DFT results

Task: estimate the HSE06 result for In7BiSb2Te6 (P1).
Answer: calculated Eg 1.02 eV